{"formula": "β-Si3N4", "case": "complex formed by an Al atom occupying a Si lattice site and O at an interstitial site, in the q = -1 charge state", "xc": "DFT (r2SCAN)", "Bader charge of one N atom 1.5 Å from the defect center [e]": -1.58, "mean Bader charge on 2 N atoms at 2.1 Å from the defect centre [e]": -2.31, "mean Bader charge on 2 Si atoms at 2.7 Å from the defect centre [e]": 3.08, "Bader charge of one N atom 2.7 Å from the defect center [e]": -2.31, "Bader charge of one N atom 2.9 Å from the defect center [e]": -2.30, "Bader charge of one Si atom 2.9 Å from the defect center [e]": 3.08}